crystal	space group	functional	result
Sc₃AsO₇	C222₁	DFT-HSE06	theoretical bandgap 5.1 eV
K₂Np₂HfSe₆	C2/m	r2SCAN+rVV10	effective density of states in the valence band at 300 K 2.2e+19 cm⁻³; separation of the two highest valence bands in the VBM spin channel 0.00 eV; energy separation between the spin-up and spin-down valence-band maxima 1.58 eV